DFT results

Bi$_{2}$NiO$_{6}$ (space group P4$_{2}$/mnm) (start: HSE06) was studied in spin-polarised G0W0@HSE06, where its HSE06+G0W0 offset of the lowest empty d level above the conduction band minimum equals 4.81 eV.
Within spin-polarised G0W0@HSE06, Li$_{3}$CrO$_{4}$ (space group Pmn2$_{1}$) is found to have a HSE06+G0W0 offset of the lowest empty d level above the conduction band minimum of 0.00 eV.
Within spin-polarised G0W0@HSE06, MgV$_{5}$O$_{10}$ (space group P1) is found to have a HSE06+G0W0 offset of the lowest empty d level above the conduction band minimum of 0.00 eV.
CrHfF$_{6}$ (space group I4/mmm) was studied in spin-polarised G0W0@HSE06, where its HSE06+G0W0 offset of the lowest empty d level above the conduction band minimum equals 0.49 eV.
Within spin-polarised G0W0@HSE06, MnSiF$_{6}$ (space group R$\bar{3}$) (start: HSE06) is found to have a HSE06+G0W0 offset of the lowest empty d level above the conduction band minimum of 1.91 eV.
9R-BaMnO$_{3}$ was studied in spin-polarised G0W0@HSE06, where its HSE06+G0W0 offset of the lowest empty d level above the conduction band minimum equals 0.00 eV.
Rb3Mn2F7 (space group I4/mmm) was studied in spin-polarised G0W0@HSE06, where its HSE06+G0W0 offset of the lowest empty d level above the conduction band minimum equals 2.32 eV.
Within spin-polarised G0W0@HSE06, Li$_{8}$MnO$_{6}$ (space group R$\bar{3}$) is found to have a HSE06+G0W0 offset of the lowest empty d level above the conduction band minimum of 0.00 eV.
Within spin-polarised G0W0@HSE06, Mn$_{2}$AlCr$_{3}$S$_{8}$ (space group R$\bar{3}$m) is found to have a HSE06+G0W0 offset of the lowest empty d level above the conduction band minimum of 0.00 eV.
orthorhombic CaVO$_{3}$ was studied in spin-polarised G0W0@HSE06, where its HSE06+G0W0 offset of the lowest empty d level above the conduction band minimum equals 0.00 eV.
Cu$_{3}$SiO$_{4}$ (space group I$\bar{4}$2m) was studied in spin-polarised G0W0@HSE06, where its HSE06+G0W0 offset of the lowest empty d level above the conduction band minimum equals 0.00 eV.
V2Si2O7 (space group P-1) was studied in spin-polarised G0W0@HSE06, where its HSE06+G0W0 offset of the lowest empty d level above the conduction band minimum equals 0.00 eV.
Within spin-polarised G0W0@HSE06, GeV$_{2}$O$_{6}$ (space group P$\bar{1}$) is found to have a HSE06+G0W0 offset of the lowest empty d level above the conduction band minimum of 0.00 eV.
Within spin-polarised G0W0@HSE06, Mg2MnF6 (space group P-31m) (start: HSE06) is found to have a HSE06+G0W0 offset of the lowest empty d level above the conduction band minimum of 2.39 eV.
Within spin-polarised G0W0@HSE06, Cr(BF4)F (space group C2/c) is found to have a HSE06+G0W0 offset of the lowest empty d level above the conduction band minimum of 0.00 eV.
Within spin-polarised G0W0@HSE06, CaV$_{3}$O$_{5}$ (space group P2$_{1}$/m) is found to have a HSE06+G0W0 offset of the lowest empty d level above the conduction band minimum of 0.00 eV.
Within spin-polarised G0W0@HSE06, Ti2O3 (space group C2/c) is found to have a HSE06+G0W0 offset of the lowest empty d level above the conduction band minimum of 0.00 eV.
Ba$_{3}$V$_{2}$O$_{7}$ (space group I4/mmm) was studied in spin-polarised G0W0@HSE06, where its HSE06+G0W0 offset of the lowest empty d level above the conduction band minimum equals 0.00 eV.
Within spin-polarised G0W0@HSE06, MgNi$_{4}$O$_{8}$ (space group R$\bar{3}$m) is found to have a HSE06+G0W0 offset of the lowest empty d level above the conduction band minimum of 0.00 eV.
Within spin-polarised G0W0@HSE06, CuFeO$_{3}$ (space group R$\bar{3}$) is found to have a HSE06+G0W0 offset of the lowest empty d level above the conduction band minimum of 0.00 eV.
Within spin-polarised G0W0@HSE06, Ba$_{2}$CuF$_{6}$ (space group Cmce) is found to have a HSE06+G0W0 offset of the lowest empty d level above the conduction band minimum of 0.00 eV.
Within spin-polarised G0W0@HSE06, ZnCrF$_{5}$ (space group C2/c) is found to have a HSE06+G0W0 offset of the lowest empty d level above the conduction band minimum of 0.00 eV.
CuSiO$_{3}$ (space group Pmma) was studied in spin-polarised G0W0@HSE06, where its HSE06+G0W0 offset of the lowest empty d level above the conduction band minimum equals 0.00 eV.
Within spin-polarised G0W0@HSE06, AlVO$_{3}$ (space group R$\bar{3}$) is found to have a HSE06+G0W0 offset of the lowest empty d level above the conduction band minimum of 0.00 eV.
wurtzite CoO (space group P6$_{3}$mc) was studied in spin-polarised G0W0@HSE06, where its HSE06+G0W0 offset of the lowest empty d level above the conduction band minimum equals 1.71 eV.
Within spin-polarised G0W0@HSE06, ScV$_{2}$O$_{6}$ (space group Cm) (start: HSE06) is found to have a HSE06+G0W0 offset of the lowest empty d level above the conduction band minimum of 0.00 eV.
Within spin-polarised G0W0@HSE06, MgMo$_{2}$O$_{4}$ (space group Fd$\bar{3}$m) is found to have a HSE06+G0W0 offset of the lowest empty d level above the conduction band minimum of 0.00 eV.
Within spin-polarised G0W0@HSE06, Na4CuO3 (space group Cc) is found to have a HSE06+G0W0 offset of the lowest empty d level above the conduction band minimum of 0.55 eV.
ZrMoO$_{4}$ (space group I4$_{1}$/amd) was studied in spin-polarised G0W0@HSE06, where its HSE06+G0W0 offset of the lowest empty d level above the conduction band minimum equals 0.00 eV.
ZnMo$_{2}$O$_{4}$ (space group Fd$\bar{3}$m) (start: HSE06) was studied in spin-polarised G0W0@HSE06, where its HSE06+G0W0 offset of the lowest empty d level above the conduction band minimum equals 0.03 eV.
NiTeO$_{3}$ (space group Pnma) was studied in spin-polarised G0W0@HSE06, where its HSE06+G0W0 offset of the lowest empty d level above the conduction band minimum equals 0.00 eV.
Sr3Fe2O5 (space group Immm) was studied in spin-polarised G0W0@HSE06, where its HSE06+G0W0 offset of the lowest empty d level above the conduction band minimum equals 1.63 eV.